DFT results

tetragonal In2GaAlSb4 (P-4m2), Si-on-Ga substitution, site fraction 1/4 by DFT (PBEsol) (remark: doubtful) → substitution energy 1.1 eV
KLiTaNbO6 (R3), Sr substituting for K, 1 in 4 by PET-OMat-S+D3(BJ) (machine-learned potential) → substitution energy -2.4 eV